Simulation summary

HSE06 predicts that the (101̄0) facet of La₄In₃ (R3̄, #148) (slab thickness = 8.4 Å) has a calculated band gap of 0.00 eV.

HSE06 predicts that the (112̄0) facet of Ru₂CoNi (P6̄m2, #187) (slab thickness = 7.8 Å) has a calculated band gap of 0.00 eV.

LDA gives a (100) film of InP (about 14 Å thick, with As for the outermost P) a calculated band gap of 0.76 eV.

PBEsol predicts that the (101) facet of Fe₅Pt₄Pd (P4/mmm, #123) (slab thickness = 10.6 Å) has a calculated band gap of 0.00 eV.

HSE06 predicts that the (100) facet of MgRuGa (Amm2, #38) (slab thickness = 6.3 Å) has a calculated band gap of 0.00 eV.

HISS gives Ir₄Co₅ (I4/mmm, #139) a calculated band gap of 0.00 eV.

HSE06 predicts that Ba4Ag4ZnCoO4Se4 (Cmmm) has a calculated band gap of 1.58 eV.

HSEsol predicts that the (101) facet of Ruddlesden-Popper Sr₃Fe₂O₆ (I4/mmm, #139) (slab thickness = 7.5 Å) (remark: not the ground state) has a calculated band gap of 2.06 eV.